Simulation summary

| compound | space group | case | theory | result |
|---|---|---|---|---|
| Bi1 Ga1 In4 P4 | R3m | -3% biaxial strain in the (0001) plane | GFN1-xTB (tight binding) | energy relative to the unstrained cell 16.51 meV/atom; mean in-plane stress, positive in tension -3.118 GPa |
| Ta3TiC2Ge2 | P3m1 | - | PET-OMat-S (machine-learned potential) | shear modulus (Hill average) 106.2 GPa; Young's modulus (Hill average) 268.8 GPa; elastic constant C11 290.9 GPa; elastic constant C12 115.8 GPa; elastic constant C13 146.4 GPa; elastic constant C33 324.8 GPa |
| Co1 Ge1 La1 | P4/nmm | -0.75% biaxial strain in the (001) plane | hybrid DFT (HSE06) | density of states within about 0.2 eV of the Fermi level 0.588 states/eV per atom; spin polarisation near the Fermi level -17.86 %; largest spin moment on one atom 0.950 μB |
| Hf2 N1 Zr1 | Cmmm | - | hybrid DFT (HSE06) | volume 18 Å³/atom |